First-principles data

According to r²SCAN, Ir₃InGa₂ (space group P3̄m1) has an elastic shear modulus of 42 GPa and a Young's modulus of 117 GPa.
According to RPBE, a (010) slab of Ca₂Rh₅B₄ (space group Fmmm) has an adsorption energy of CO calculated with the RPBE functional of -2.171 eV.